DFT results

| Compound | Space group | Case | Theory | Remark | Isotropic hyperfine parameter a(⁶⁹Ga) [MHz] | Ga-69 dipolar hyperfine constant A_dip (A∥ = A_iso + 2A_dip) [MHz] |
|---|---|---|---|---|---|---|
| wurtzite GaN | P63mc | interstitial Mo, charge +3, spin 3/2, about Cs symmetry, nucleus: Ga with 4 N at 1.81 to 2.07 Å and 1 Mo at 2.44 Å, 2.44 Å from the atom with the most spin, mean of 2 alike | PBEsol on HSE06 geometries | the isotropic part lacks core polarization | -15.6 | 2.94 |
| beta-gallia | C2/m | complex formed by a Sn atom occupying a Ga lattice site and a C atom occupying an O lattice site (Sn_Ga–C_O), charge 0, spin 1/2, on the Ga site with 6 O at a mean 2.00 Å and the O site with 3 Ga at a mean 1.87 Å, about Cs symmetry, nucleus: Ga with 3 O at 1.86 to 1.89 Å and 1 C at 1.87 Å, 1.87 Å from the atom with the most spin, mean of 2 alike | r2SCAN on HSE06 geometries | this charge is never the stable one; the isotropic part lacks core polarization; in a test radical the isotropic part was over 25% off the all-electron value | -183 | 6.05 |